First-principles data

Calculations on MoNb2TaS8 (No. 25) (at 1 GPa) with HSE06+D3(BJ) yield a theoretical band gap of 0.00 eV.
Calculations on RbCrSe2 (R-3m) (spins up-down-up-down) with HSE yield a theoretical band gap of 1.88 eV.
With CAM-B3LYP, we obtain for SrB2PbO6 (No. 148) a theoretical band gap of 6.68 eV.
With HSE, we obtain for Na2CaGe (Fm-3m) a theoretical band gap of 0.23 eV.